{"compound": "NiTl2F6", "space_group": "P-3m1", "system": "on the lattice of PdTl2F6", "method": "PET-MAD-S 1.6 (machine-learned potential)", "elastic constant C11 [GPa]": 31.08, "elastic constant C12 [GPa]": 20.28, "elastic constant C13 [GPa]": 2.94, "elastic constant C33 [GPa]": 28.30, "elastic constant C44 [GPa]": 3.58}
{"compound": "lanthanum nitride LaN2", "space_group": "Fm-3m, cubic", "method": "MACE-MPA-0 (machine-learned potential)", "remark": "doubtful: the cell is unstable against strain in DFT", "elastic constant C11 [GPa]": 102.7, "elastic constant C12 [GPa]": 131.9, "elastic constant C44 [GPa]": 52.84}
{"compound": "rock-salt indium monoarsenide", "space_group": "Fm-3m, cubic", "method": "PBEsol", "remark": "doubtful", "elastic constant C11 [GPa]": 153.9}
{"compound": "NbOs3 intermetallic", "space_group": "Pm-3m, cubic", "method": "r²SCAN", "remark": "doubtful", "elastic constant C11 [GPa]": 524.7}
{"compound": "chromium iridium germanide CrIr2Ge", "space_group": "Fm-3m, cubic", "method": "PBEsol", "remark": "doubtful: the cell is unstable against strain in DFT", "elastic constant C11 [GPa]": 182.7, "elastic constant C12 [GPa]": 288.9, "elastic constant C44 [GPa]": 98.96}
{"compound": "strontium aluminum oxide Sr2Al2O5", "space_group": "P4/mmm, tetragonal", "method": "CHGNet 0.3.0 (machine-learned potential)", "elastic constant C11 [GPa]": 179.2, "elastic constant C12 [GPa]": 185.7, "elastic constant C13 [GPa]": 67.07, "elastic constant C33 [GPa]": 196.0, "elastic constant C44 [GPa]": 62.15}
{"compound": "FePt3Cu2 intermetallic", "space_group": "P4/mmm, tetragonal", "method": "PBEsol", "remark": "doubtful: the cell is unstable against strain in DFT", "elastic constant C11 [GPa]": 203.7, "elastic constant C12 [GPa]": 251.6, "elastic constant C13 [GPa]": 210.5, "elastic constant C33 [GPa]": 283.1, "elastic constant C44 [GPa]": 117.0}
{"compound": "Pd7Au intermetallic", "space_group": "Fm-3m, cubic", "method": "GFN1-xTB (tight binding)", "elastic constant C11 [GPa]": 137.0, "elastic constant C12 [GPa]": 145.1, "elastic constant C44 [GPa]": 25.57}
{"compound": "La2Pd3CuGa4 intermetallic", "space_group": "P-4m2, tetragonal", "method": "PET-OMAD-S (machine-learned potential)", "remark": "doubtful: it relaxed to a cell whose proportions differ from the given one's by over 8%", "elastic constant C11 [GPa]": 110.8, "elastic constant C12 [GPa]": 89.85, "elastic constant C13 [GPa]": 91.19, "elastic constant C33 [GPa]": 129.6, "elastic constant C44 [GPa]": 14.00}
{"compound": "PdAu2CuIn2 intermetallic", "space_group": "P3m1, trigonal", "method": "PET-OMat-S (machine-learned potential)", "elastic constant C11 [GPa]": 136.2, "elastic constant C12 [GPa]": 99.92, "elastic constant C13 [GPa]": 69.23, "elastic constant C33 [GPa]": 140.9, "elastic constant C44 [GPa]": 5.76}
{"compound": "CuZn7 intermetallic", "space_group": "Fm-3m, cubic", "method": "SevenNet-0 (machine-learned potential)", "elastic constant C11 [GPa]": 97.74, "elastic constant C12 [GPa]": 72.09, "elastic constant C44 [GPa]": -0.21}
{"compound": "MoCo intermetallic", "space_group": "Pm-3m, cubic", "system": "on the lattice of TiCo", "method": "SevenNet-0 (machine-learned potential)", "elastic constant C11 [GPa]": 63.09, "elastic constant C12 [GPa]": 261.8, "elastic constant C44 [GPa]": -20.38}